*Ir(CH$_2$CHCH$_2$)$_2$ + *O → *Ir(CH$_2$CHCH$_2$)(CH$_2$CCH$_2$) + *OH on Ir(111) was studied in harmonic transition-state theory on r²SCAN+rVV10//rev-vdW-DF2 (remark: the same calculation in rev-vdW-DF2 missed its lab check on barriers), where its log10 of the forward rate constant in s⁻¹ (200 °C, per site at unit coverages) equals 1.0, its log10 of the forward rate constant in s⁻¹ (300 °C, per site at unit coverages) equals 3.1, its log10 of the forward rate constant in s⁻¹ (400 °C, per site at unit coverages) equals 4.5 and its log10 of the backward rate constant in s⁻¹ (300 °C, per site at unit coverages) equals 2.4. Within harmonic transition-state theory on r²SCAN+rVV10//rev-vdW-DF2, the process Hf(NH)I₄(a) → Hf(HI)NI₃(a) at the Hf/N-terminated HfN(100) surface (remark: the same calculation in rev-vdW-DF2 missed its lab check on barriers; the path's real top is probably higher; only an estimate, as no saddle converged) is found to have a log10 of the forward rate constant in s⁻¹ (200 °C) of -8.8, a log10 of the forward rate constant in s⁻¹ (300 °C) of -4.9, a log10 of the forward rate constant in s⁻¹ (400 °C) of -2.1 and a log10 of the backward rate constant in s⁻¹ (300 °C) of 12.8. Within harmonic transition-state theory on RPBE//rev-vdW-DF2, the CH₃C(CH₂)NCCH₃* → CH₃CNC(CH₂)CH₂* + H* step on a θ-CuAl₂(101) slab with mixed Al/Cu termination is found to have a log10 of the forward rate constant in s⁻¹ (200 °C) of 3.4, a log10 of the forward rate constant in s⁻¹ (300 °C) of 5.1, a log10 of the forward rate constant in s⁻¹ (400 °C) of 6.4 and a log10 of the backward rate constant in s⁻¹ (300 °C, per site at unit coverages) of 5.2. BH$_2$Cl* → BH$_2$* + Cl* on Rh(100) was studied in harmonic transition-state theory on optB88-vdW//rev-vdW-DF2 (remark: the same calculation in rev-vdW-DF2 missed its lab check on barriers), where its log10 of the forward rate constant in s⁻¹ (200 °C) equals 12.7, its log10 of the forward rate constant in s⁻¹ (300 °C) equals 12.7, its log10 of the forward rate constant in s⁻¹ (400 °C) equals 12.8, its log10 of the backward rate constant in s⁻¹ (300 °C, per site at unit coverages) equals 2.8 and its log10 of the reaction probability per collision from the gas (300 °C) equals 0.0. the reaction HCOOH* → HCO* + OH* on Ru(0001) precovered with 5.9 O per nm² (1.02 nm² cell) was studied in harmonic transition-state theory on optB88-vdW//rev-vdW-DF2 (remark: the same calculation in rev-vdW-DF2 missed its lab check on clean surfaces' barriers; the barrier may be too high, as the path starts above the reactants' lowest state), where its log10 of the forward rate constant in s⁻¹ (200 °C) equals 3.5, its log10 of the forward rate constant in s⁻¹ (300 °C) equals 5.0, its log10 of the forward rate constant in s⁻¹ (400 °C) equals 6.1 and its log10 of the backward rate constant in s⁻¹ (300 °C, per site at unit coverages) equals 6.5. Within harmonic transition-state theory on optB88-vdW//rev-vdW-DF2, the reaction HCl* → Cl* + H* on Ni-terminated δ-Ni2Si(100) (axes b < a < c) precovered with 3.8 SiCl per nm² (surface cell area 1.05 nm²) (remark: the same calculation in rev-vdW-DF2 missed its lab check on clean surfaces' barriers) is found to have a log10 of the forward rate constant in s⁻¹ (200 °C) of 11.8, a log10 of the forward rate constant in s⁻¹ (300 °C) of 11.8, a log10 of the forward rate constant in s⁻¹ (400 °C) of 11.9 and a log10 of the backward rate constant in s⁻¹ (300 °C, per site at unit coverages) of 6.5. the reaction NiCp(NO)* → Ni(Cp)* + NO* on Al/Ni-terminated NiAl(110) precovered with 6.4 CH3 per nm² (surface cell area 0.94 nm²) was studied in harmonic transition-state theory on r²SCAN+rVV10//rev-vdW-DF2 (remark: the same calculation in rev-vdW-DF2 missed its lab check on clean surfaces' barriers; the saddle has no imaginary mode on a rigid slab; may be too fast, as any rise to the separated fragments isn't counted), where its log10 of the forward rate constant in s⁻¹ (200 °C) equals 4.3, its log10 of the forward rate constant in s⁻¹ (300 °C) equals 5.8, its log10 of the forward rate constant in s⁻¹ (400 °C) equals 6.9 and its log10 of the reaction probability per collision from the gas (300 °C, if the layer doesn't block it) equals 0.0. the reaction CoCp(CO)2* → Co(CO)2* + (Cp)* on Si-terminated CoSi2(111) precovered with 6.1 Co per nm² (1.49 nm² cell) was studied in harmonic transition-state theory on optB88-vdW//rev-vdW-DF2 (remark: the same calculation in rev-vdW-DF2 missed its lab check on clean surfaces' barriers; an adsorbed state may be short-lived; it may split as it lands; may be too fast, as any rise to the separated fragments isn't counted; DFT didn't follow the whole path), where its log10 of the forward rate constant in s⁻¹ (200 °C) equals 4.8, its log10 of the forward rate constant in s⁻¹ (300 °C) equals 6.4 and its log10 of the forward rate constant in s⁻¹ (400 °C) equals 7.5.